Simulation summary

With r2SCAN, we obtain for Rh [Fm-3m, cubic] (sheared along [11-2] on (111), cell otherwise free to relax) a separation of the neighboring rhodium atoms pulled apart most when sheared to 14% strain of 2.889 Å and a separation of the neighboring rhodium atoms pulled apart most when sheared to 17.5% strain of 2.951 Å.